According to DFT-PBE, the (100) surface of HfGeO4 (space group Cmmm) (6.5 Å film) (remark: doubtful: it includes the strain energy of another functional's geometry) has a γ_surf of 0.6 J m⁻². At the PET-OMAD-S (machine-learned potential) level, the (11-20) surface of h-MgO (space group P63/mmc) (8.8 Å film) shows a γ_surf of 1.3 J m⁻². Experimentally, MgO (Fm-3m) has a mean surface energy of 1 J/m² (298 K). According to PET-MAD-S 1.6 (machine-learned potential), the (11-20) surface of Ti4SiPd (space group P-6m2, No. 187) (4.5 Å thick) has a γ_surf of 1.8 J m⁻². According to DFT-PBEsol, the (001) surface of rock-salt ScSb (space group Fm-3m) (11.8 Å film) (remark: doubtful: it includes the strain energy of another functional's geometry) has a γ_surf of 0.7 J m⁻². According to EAM (force field), the (110) surface of B2 CoAl (space group Pm-3m) (8.1 Å film) has a γ_surf of 2.8 J m⁻². At the WC level, the (11-20) surface of AlGa3N4 (space group P3m1, No. 156) (6.4 Å thick) (remark: doubtful: it includes the strain energy of another functional's geometry) shows a γ_surf of 2.0 J m⁻². According to DFT-PBE, the (100) surface of In5N4As (space group Imm2) (7.3 Å film) has a γ_surf of 0.8 J m⁻². According to DFT (LDA), the (100) surface of GeSiN2O (space group P21, No. 4) (14.4 Å thick) (remark: doubtful: it includes the strain energy of another functional's geometry) has a γ_surf of 1.8 J m⁻². According to DFT-PBEsol, the (110) surface of Mo5As4 (space group I4/m, No. 87) (20.3 Å thick) has a γ_surf of 1.2 J m⁻². At the SevenNet-l3i5 (machine-learned potential) level, the (110) surface of Ba2S3 (space group I41md, No. 109) (6.2 Å thick) shows a γ_surf of 0.3 J m⁻². At the PET-OMAD-S (machine-learned potential) level, the (010) surface of Al2InSb3 (space group Imm2, No. 44) (20.2 Å thick) shows a γ_surf of 0.6 J m⁻². At the PET-OMat-S (machine-learned potential) level, the (11-20) surface of In2NAs (space group P3m1, No. 156) (7.7 Å thick) shows a γ_surf of 0.2 J m⁻².